Formula; Symmetry; System; Method; Remark; Result; measured
Al3Cd3O2SSb3; Cm; -; GGA-PBEsol; -; ΔEf -0.6 eV per atom; -
CsKAuSb (cesium potassium gold antimonide); P21/m; under an applied pressure of 2 GPa; r²SCAN+D4; -; cell volume per atom 34 A^3/atom; -
Fe2H2OS2Sr2; I4/mmm; -; r²SCAN+rVV10; -; ΔEf -1.2 eV per atom; -
CrGe2 (chromium germanide); Fmmm; -; DFT-LDA; -; cell volume per atom 13 A^3/atom; -
barium hexafluorosilicate (BaSiF6); Fm-3m; +4.5% isotropic strain within the (001) plane; r²SCAN+D3(BJ); -; computed direct band gap 7.371 eV; -
L12 trititanium aluminide; -; -; WC; -; computed E_gap 0.0 eV; Ti3Al (P63/mmc): band gap = 0 eV (metallic, no gap)
LaAu4Ag2; I4/mmm; -; HSE12s; -; computed E_gap 0.0 eV; -
intermetallic CrMn2Ni; P4/mmm; -; GGA-PBEsol; doubtful; compression modulus 176 GPa; -
TiCrNiAl; F-43m; -1.2% uniaxial strain along [001]; WC; -; net magnetic moment μ 0.4 Bohr magnetons per atom; -
Pb6SSe4; C2; -; r²SCAN; -; ΔEf -0.5 eV per atom; -
BaAg2Si2 (barium silver silicide); I4/mmm; +1% isotropic strain within the (110) plane; r²SCAN; -; "unit-cell edge length a 4.578 Å; c-axis lattice parameter 10.52 Å; ρ_calc 6.163 g/cc; average distance from each atom to its closest neighbor 2.717 Å; minimum distance from Si to its nearest neighbors 2.376 Å; longest Si bond length in the first coordination shell 2.706 Å"; -
CdMgSSe; P1; -; HSE; -; "unit-cell edge length a 4.013 Å; cell parameter along the b axis 6.454 Å; c-axis lattice parameter 7.972 Å; ρ_calc 4.106 g/cc; average distance from each atom to its closest neighbor 2.510 Å"; -
intermetallic ScHfZn4; P4/mmm; -; AM05; -; ΔEf -0.2 eV per atom; -
BaGePRh2; I4mm; -; PET-OMAD-S (machine-learned potential); -; lowest zone-center optical phonon frequency (negative if imaginary) 82.24 cm-1; -
Ga5P3As2; I-4m2; on the lattice of In5P3As2; HSE; -; computed direct band gap 0.207 eV; GaP0.6As0.4 (alloy, F-43m): smallest direct gap = 2.16 eV (polycrystal, 1e+17 carriers per cm³, 300 K, electroreflectance)
TiNiSi (titanium nickel silicide); P4/nmm; in the unit cell of ZrNiSi; r²SCAN; -; "average distance from each atom to its closest neighbor 2.519 Å; average Ti-site bond length (9 nearest neighbors) 2.768 Å"; -
LaO3Sb; R3m; -; r²SCAN; -; average electron effective mass 0.77 m0; -
zinc sulfide (ZnS); P3m1; -; HSE; -; "unit-cell edge length a 3.836 Å; c-axis lattice parameter 31.34 Å; ρ_calc 4.053 g/cc; average distance from each atom to its closest neighbor 2.349 Å"; ZnS (wurtzite, P63mc): density = 4 g/cm³ (293 to 298 K)
WAsO4; Amm2; -; HSE; -; computed E_gap 0.0 eV; -
C2HfSi; P3m1; -0.5% [0001] uniaxial strain; r²SCAN; -; "strain energy per atom 0.194 meV per atom; uniaxial stress (tension positive) -0.900 GPa"; -
MnFePtAl; F-43m; -; MACE-MPA-0 (machine-learned potential); -; compression modulus 182 GPa; -
HfTa3C4; Pm-3m; -; rSCAN; -; cell volume per atom 11 A^3/atom; -
intermetallic TiNi3Pt; Cm; -; r²SCAN+rVV10; -; cell volume per atom 12 A^3/atom; -
InAlSb2; P-4m2; -; PBEsol+D3(BJ)-ATM+SOC; -; lowest zone-center optical phonon frequency (negative if imaginary) 32.48 cm-1; -